First-principles data

crystal & space group & case & method & remark & result \\
\hline
a-Si$_2$N$_2$O & - & reaction Si-N + CH3OH → Si-OCH3 + H-N of one molecule with one Si-N bond, one site picked for a low product, d(Si–N) = 1.74 Å, CN(attacked Si) = 1 O + 3 N, CN(leaving N) = 3 Si, ∠Si–N–Si = 115° and 121° to this bond & PBE0-D3(BJ) on r²SCAN+rVV10 geometries & a learned potential made the glass; the attacked bond doesn't fully break & computed band gap E$_g$ at Γ for the transition structure 5.17 eV; computed cell bandgap at the Γ point after the reaction 5.37 eV \\
otherwise Cl-terminated Ge(001)-(2×1) & - & reaction F* + H* → HF(g) (recombinative desorption) at the two atoms of one dimer (Ge-F and Ge-H), 2.56 nm² surface cell & r²SCAN+rVV10 & not checked against measurements & reaction energy with products at infinite separation 1.65 eV; reaction energy ΔE before by-product desorption, products adsorbed 1.02 eV; energy needed to release the adsorbed product into the gas phase 0.63 eV \\
pristine Ru(10$\bar{1}$0) & - & recoil ejection of Ru from the surface, outward impulse perpendicular to the surface on the uppermost Ru atom with 8 Ru–Ru bonds to the slab, recoil energy 8.388 eV, 0 K cell of area 0.92 nm², single simulation & r²SCAN molecular dynamics & - & atomic-sphere-projected spin magnetic moment of the ruthenium at 150.46 fs into the trajectory 3.18 μ_B; atomic-sphere-projected spin magnetic moment of the ruthenium at 198.46 fs into the trajectory 3.26 μ_B \\
a-Ga-Zn-O (cation ratio Ga:Zn = 5:1) & - & Ga atom (bonded to 4 O; 3.81 Å from the defect) at an O vacancy holding two H (charge 0; as two H on metals; the missing O was bonded to 3 Ga; nearest metals Ga at 1.7 Å, Ga at 1.9 Å, Ga at 2.0 Å, Ga at 3.2 Å and Zn at 3.2 Å) & HSE06 on r²SCAN geometries & such values missed their lab check; a learned potential made the glass; includes a lasting rearrangement of the glass & C_Q (e²qQ/h) of ⁷¹Ga 17.0 MHz \\
magnesium aluminate spinel & Fd$\bar{3}$m, #227 & Ta atom occupying an Al lattice site ($\mathrm{Ta_{Al}}$) & r²SCAN with HSE06 band edges & spin-orbit coupling matters here, and is left out; less sure for a partly filled d or f shell; the host's gap may be too narrow & (+2/+1) level relative to the valence band maximum 4.18 eV; (+2/+1) level's depth below the conduction band minimum 3.00 eV; (+1/0) level relative to the valence band maximum 5.24 eV; donor ionization energy (+1/0) 1.94 eV; acceptor ionization energy (0/-1) 6.18 eV; (0/-1) level's depth below the conduction band minimum 1.00 eV \\
niobium disilicide & P6$_2$22, #180 & Pt atom occupying a Nb lattice site ($\mathrm{Pt_{Nb}}$) & optB86b-vdW on r²SCAN geometries & not checked against measurements & solution energy of Pt relative to bulk Pt and bulk Nb 1.70 eV \\
bare Pt(111) & - & surface Pt atom (bonded to 9 Pt, and to C and 2 Co of the adsorbate; 0.2 Å above the adsorbate-free surface's top heavy atom) beside the adsorbed product of the step CCTBA → CO* + C11H10Co2O5* (CCTBA dissociates at its Co-C bond), coverage 0.94 per nm² & r²SCAN ΔSCF on r²SCAN+rVV10 geometries & its lab check passed, but had no case like this; the program warned about the relaxation's electronic state; the product may have lower forms & Pt 4f7/2 binding energy (referenced to the Fermi level, calibrated to one measured line) 71.69 eV; ΔE$_B$(Pt 4f7/2) relative to the substrate line 0.62 eV; initial-state Pt 4f7/2 chemical shift referenced to the substrate signal 0.32 eV; screening component of the substrate-referenced platinum 4f7/2 binding-energy shift 0.30 eV \\
lone W adatom at a square-microfaceted A step on Cu(111) & - & - & GGA-PBEsol & the adatom is metastable, as it's lower once it enters or rearranges the surface & energy at the lower step edge relative to the terrace -1.288 eV \\
wurtzite-type BeO with magnesium substituted on 8.33% of the cation sites & - & cell relaxed to zero stress, single Be$_{44}$Mg$_4$O$_{48}$ SQS, lowest-energy polarization inversion path found with no imposed uniformity, 48 f.u. & r²SCAN & not checked against measurements & barrier height for polarization switching 43.2 meV per formula unit \\
gaseous C2H4 & - & name: ethylene & binary-encounter-Bethe (BEB) theory on G0W0 levels//ωB97X-D3(BJ) & not checked against measurements & total EI cross section (12 eV) 0.173 Å²; total EI cross section (15 eV) 0.668 Å²; total EI cross section (20 eV) 1.86 Å²; total EI cross section (30 eV) 3.72 Å²; total EI cross section (50 eV) 5.21 Å²; total EI cross section (70 eV) 5.50 Å² \\
Al(C$_2$H$_5$)$_3$/Al$_3$Sc(111) (Al/Sc termination, Cp precoverage 2.5 nm⁻²) & - & surface cell area 2.03 nm² & optB88-vdW//rev-vdW-DF2 & the same calculation in rev-vdW-DF2 missed its lab check on clean surfaces; the surface itself rearranges & energy of adsorption (negative = exothermic) -1.18 eV \\
gaseous BH3(OMe2) & - & name: (dimethyl ether)trihydridoboron & binary-encounter-Bethe (BEB) theory on G0W0 levels//ωB97X-D3(BJ) & not checked against measurements & total EI cross section (100 eV) 10.7 Å²; total EI cross section (200 eV) 8.52 Å²; total EI cross section (500 eV) 5.01 Å²; total EI cross section (1000 eV) 3.04 Å² \\
Ge–N bond scission in GeF$_3$-NH$_2$ (oxidized Ge nitride surface cluster) by aqueous HF in the presence of H$_3$O⁺ & - & reactants plus 3 explicit H2O, preformed etchant complex conc. 1 M, associative mechanism & LC-ωPBE-D3(BJ)/SMD//B3LYP-D4 & this method missed its lab check; the change with temperature is unreliable & decadic logarithm of the Eyring–Polanyi rate per bond in s⁻¹ at 80 °C with the pre-formed etchant complex at 1 mol dm⁻³ -2.2 \\
three-coordinated Si defect (2 × Si, 1 × O neighbors) near the interface of Si(001) with HfO$_2$ & - & 0.4 Å into the Si from interface 1, the upper (001) face of Si against HfO2, total charge 0, reaction: Si• + H2 → Si-H + H & LC-ωPBE & one path at one site in one model; an end point may not be fully relaxed; the same calculation in HSE06 missed its lab check & reaction energy from isolated reactants to isolated products 0.81 eV \\
shorted capacitor of tetragonal (P4mm) BaTiO3 (001) between Ru(0001) electrodes & - & 11 cation planes thick, ending in TiO2, hcp Ru strained to fit the film, abrupt single-domain model & r²SCAN+rVV10 & not checked against measurements; carriers spilled into the film in r2SCAN+rVV10, so barriers and fields reflect a pinned band edge, not the interface & normal component of the electric field within the film (negative if directed against the polarisation) -1.6 MV/cm \\
a-InGaZnO$_4$ terminated by OH at an areal density of 6.9 nm⁻² & - & band of the O-H stretch of OH bonded to Ga (the lower in wavenumber of 2 such; one mode per cell) at the reacting site after the step O-GaMe2* + H2O → O-GaMe(OH)* + CH4 (earlier: GaMe3 binds at O-H and loses Me as CH4), cell area 1.2 nm² & r²SCAN+rVV10 & not checked against measurements; one small patch, and a learned potential made the glass; the product may have lower forms & IR intensity per cell from the dynamic dipole normal to the surface 8.0 km/mol \\
MoOCl$_2$I$_2$ + HI → MoOClI$_3$ + HCl (gas-phase protonolysis) & - & - & ωB97X-D3(BJ) & - & length of the reacting Mo–Cl bond in the first reactant 2.26 Å; Mayer bond order of the first reactant's reacting molybdenum–chlorine bond 1.09; q(Mo) (Hirshfeld, reactant 1) 0.71 e; length of the hydrogen–iodine bond that reacts in the second reactant 1.61 Å; Mayer bond order of the reacting H-I bond in the second reactant 0.99 \\
slab of Si(110) whose top-layer atoms are each capped with one H & - & etch step H2O2(g) → H2O (near the surface, with no covalent bond to it) + O (on the site's own Si and its neighbour Si), with the surface's Si-Si parted (the first reaction of H2O2 near the Si-Si back bond of (*Si)(*SiH)2SiF), 1.25 nm² surface cell & HSE06-D3(BJ)//r²SCAN+rVV10 & a structure isn't fully relaxed; its k-points omit Γ, so the gap may be too wide & computed band gap of the thin slab at the transition state, including surface states 1.19 eV \\
a-InGaZnO (In:Ga:Zn = 2:1:3) & - & H atom (of a hydroxyl; nearest O at 0.973 and 2.18 Å; its O has In at 2.12 Å (which has 4 O), In at 2.32 Å (5 O), In at 2.60 Å (6 O)) at interstitial H (charge +1; as a hydroxyl; nearest metals In at 2.5 Å, In at 2.7 Å, In at 2.8 Å, Zn at 2.9 Å and Zn at 3.1 Å) & HSE06 on r²SCAN geometries & such values missed their lab check, which had only other elements; a learned potential made the glass & ²H quadrupole coupling C_Q (eQV_zz/h) 0.282 MHz; EFG asymmetry parameter η 0.06 \\
bare WC(0001), ending in W & - & ordered monolayer of the phosphonic acid C8H19O3P (R-PO(OH)2 → RPO3H* + ½ H2, R = octyl), surface density 4.55 molecules per nm², 1 in each cell & r²SCAN+rVV10 on rev-vdW-DF2 geometries & this kind of calculation missed its lab check; such changes were mostly too negative & Φ$_{coated}$ − Φ$_{uncoated}$ -3.06 eV \\
a-In-Ga-O (cation ratio In:Ga = 1:5) & - & nearest metal to an H on metal at interstitial H (charge -1) & HSE06 ΔSCF on r²SCAN geometries & not checked against measurements; a learned potential made the glass; some sites include a lasting rearrangement of the glass; most sites probably have a lower form & 1σ width of the Ga 2p core-level shift (CLS) distribution for the 29 sites where that species is Ga 0.25 eV \\
single Ga atom adsorbed on monolayer 1T-ZrS$_2$ & - & - & r²SCAN+rVV10 & may depend on the cell and k-mesh & distance to the closest S atom at the energetically most favorable site 2.68 Å; elevation above the unadsorbed surface's outermost atom at the energetically lowest site 1.68 Å; net Bader charge at the lowest-energy adsorption site 0.70 e; absolute Hirshfeld spin moment of the adatom at its most stable site 0.00 μ_B \\
amorphous HfO2 with 6.7 OH per nm² & - & Hf atom (in C4H13HfN2O; bonded to 2 N and O, and to 2 O of the surface) of the adsorbed product of the step O-Hf(NMe2)3* + H2O → O-Hf(NMe2)2(OH)* + HNMe2 (earlier: Hf(NMe2)4 binds at O-H and loses NMe2 as HNMe2), coverage 0.84 per nm² & r²SCAN on r²SCAN+rVV10 geometries & one small patch, and a learned potential made the glass; the product may have lower forms & ground-state Bader charge of Hf 2.48 e; Bader charge of Hf with the core hole (hole charge included) 2.56 e; change in adsorbate Bader electron population from the ground state to the core-hole state (overestimates electron transfer) 0.39 \\
reaction Ru(CO)4* → Ru(CO)3* + CO* on Ru/Si-terminated CsCl-type RuSi(110) precovered with 4.1 CO per nm² & - & surface cell area 0.97 nm² & harmonic transition-state theory on optB88-vdW//rev-vdW-DF2 & the same calculation in rev-vdW-DF2 missed its lab check on clean surfaces' barriers; the barrier may be too high, as the path starts above the reactants' lowest state; the saddle has no imaginary mode on a rigid slab; may be too fast, as any rise to the separated fragments isn't counted & base-10 logarithm of the reaction probability per incident gas molecule at 300 °C, if not blocked by the layer 0.0 \\